Formula	System	Theory	Remark	Total energy relative to AbA Ba stacking [meV per unit cell]	Vertical separation between the closest atomic planes of neighboring layers [angstrom]	Electrostatic potential difference (vacuum above minus vacuum below) [mV]
bilayer of boron phosphide on MoSSe (S-Mo-Se from the bottom) midway between AbA Ba and AbA Cb stacking	stacking listed bottom to top, anions in uppercase, layers strained to a common in-plane lattice constant	LDA	not checked against measurements	-4.07	3.428	865.6